| Formula | Space group | System | Method | Lowest q = 0 optical phonon frequency ν<sub>opt</sub> (minus sign if imaginary) [cm⁻¹] |
|---|---|---|---|---|
| cinnabar-type cadmium telluride | - | +1% strain along the [1-100] axis, no transverse cell relaxation | DFT-LDA | -30.62 |
| AlYPd2 | P4/mmm | - | DFT (PBEsol) | 98.56 |